Task: estimate the r²SCAN result for Ni at the (10-11)[1-210] symmetric tilt grain boundary in hcp Ru (substitutional solute on the Ru site, 2.53 atoms nm⁻²).
Answer: minimum Ni-Ru internuclear distance 2.51 angstrom, Bader partial charge on the Ni solute -0.02 e and increase in normal expansion over the pure, solute-free grain boundary -0.05 angstrom